Computed values

clean α-Al2O3(0001) surface, ordered monolayer of the phosphonic acid C11H25O3P (R-PO(OH)2 → RPO3H* + H*, R = undecyl, H* on a surface anion), 2.56 molecules per nm², 1 per cell; rev-vdW-DF2 (remark: protons moved, so the layer isn't quite the equation's product; includes a rearrangement of the surface); number of gauche bonds in the tails 0 per cell; mean number of bonds to the surface 3 per molecule; mean bond length from the molecule's O to the surface's Al 1.82 Å
unmodified tungsten (110), ordered monolayer of the thiol C4H10S (R-SH → RS* + ½ H2, R = butyl), 4.04 molecules per nm², 2 per cell; rev-vdW-DF2; number of gauche bonds in the tails 0 per cell; mean number of bonds to the surface 3 per molecule; mean bond length from the molecule's S to the surface's W 2.44 Å
unmodified copper (100), ordered monolayer of the carboxylic acid C5H10O2 (R-COOH → RCOO* + ½ H2, R = butyl), 4.51 molecules per nm², 2 per cell; rev-vdW-DF2; number of gauche bonds in the tails 0 per cell; mean number of bonds to the surface 3 per molecule; mean bond length from the molecule's O to the surface's Cu 2.10 Å
unmodified tantalum (110), ordered monolayer of the phosphonic acid C4H11O3P (R-PO(OH)2 → RPO3H* + ½ H2, R = butyl), 5.21 molecules per nm², 2 per cell; rev-vdW-DF2 (remark: a proton has passed between the heads, so the equation gives their average form); number of gauche bonds in the tails 0 per cell; mean number of bonds to the surface 2 per molecule; mean bond length from the molecule's O to the surface's Ta 2.15 Å
bare monoclinic ZrO2(-111) substrate, ordered monolayer of the carboxylic acid C5H10O2 (R-COOH → RCOO* + H*, R = butyl, H* on a surface anion), 4.51 molecules per nm², 2 per cell; rev-vdW-DF2; number of gauche bonds in the tails 0 per cell; mean number of bonds to the surface 1.5 per molecule; mean bond length from the molecule's O to the surface's Zr 2.20 Å
unmodified molybdenum (110), ordered monolayer of the sulfonic acid C18H38O3S (R-SO3H → RSO3* + ½ H2, R = octadecyl), 4.77 molecules per nm², 1 per cell; rev-vdW-DF2; number of gauche bonds in the tails 0 per cell; mean number of bonds to the surface 3 per molecule; mean bond length from the molecule's O to the surface's Mo 2.24 Å
4H-SiC(0001), with one OH on each top Si atom, ordered monolayer of the silanetriol C8H20O3Si (O-H* + R-Si(OH)3 → O-Si(OH)2R* + H2O, R = octyl), 4.88 molecules per nm², 2 per cell; rev-vdW-DF2 (remark: on the hexagonally stacked one of this polytype's two terraces; the silanes aren't cross-linked); number of gauche bonds in the tails 0 per cell; mean number of bonds to the surface 1 per molecule; mean bond length from the molecule's Si to the surface's O 1.69 Å
bare anatase TiO2(101), ordered monolayer of the sulfonic acid C12H26O3S (R-SO3H → RSO3* + H*, R = dodecyl, H* on a surface anion), 2.58 molecules per nm², 1 per cell; rev-vdW-DF2; number of gauche bonds in the tails 0 per cell; mean number of bonds to the surface 2 per molecule; mean bond length from the molecule's O to the surface's Ti 2.09 Å